Computed values

r2SCAN+SOC predicts that C2Mo2SiTi (space group P63/mmc) has a ΔE_f of -0.49 eV atom⁻¹. LDA predicts that KO2Rh (space group Fd-3m) (remark: doubtful: it includes the strain energy of another functional's geometry) has a ΔE_f of -1.31 eV atom⁻¹. HSE06 gives CGe3 (space group P3m1) (remark: doubtful: it includes the strain energy of another functional's geometry) a ΔE_f of 0.61 eV atom⁻¹. r²SCAN predicts that AgNi4Sc (space group F-43m) has a ΔE_f of -0.28 eV atom⁻¹. PBEsol gives LuO8Ta2Y (space group C2) a ΔE_f of -3.31 eV atom⁻¹. SCAN+rVV10 predicts that LaInSiSn (space group Pmmm) (remark: doubtful: it includes the strain energy of another functional's geometry) has a ΔE_f of -0.45 eV atom⁻¹. HSE06 predicts that Ti3InB (space group Pm-3m) has a ΔE_f of -0.48 eV atom⁻¹. PBEsol predicts that BaAg2SiTe3Se (space group Cm) has a ΔE_f of -0.55 eV atom⁻¹. r2SCAN+D3(BJ)-ATM predicts that Br4HgLi2 (space group P-42m) has a ΔE_f of -1.37 eV atom⁻¹. LAK gives OSc6Sn2 (space group Fm-3m) a ΔE_f of -0.99 eV atom⁻¹. r2SCAN+SOC gives Ag3Cu2In (space group P-6m2) a ΔE_f of 0.13 eV atom⁻¹. r2SCAN+rVV10 gives MoSSe3V (space group P3m1) a ΔE_f of -0.87 eV atom⁻¹. PBEsol gives BaRhZn2 (space group R-3m) a ΔE_f of -0.29 eV atom⁻¹. PET-MAD-S 1.6+D3(BJ) (machine-learned potential) predicts that Hg3PbTe4 (space group P-43m) has a ΔE_f of -0.18 eV atom⁻¹. HSE06 predicts that CsF2H (space group R-3m) (remark: doubtful: it includes the strain energy of another functional's geometry) has a ΔE_f of -2.35 eV atom⁻¹. Measurements on CsF2H (I4/mcm) find a formation enthalpy of -923.8 kJ/mol (single crystal, 298 K). HSE06 gives CoGe2 (space group Pnnm) (remark: doubtful: it includes the strain energy of another functional's geometry) a ΔE_f of 0.11 eV atom⁻¹.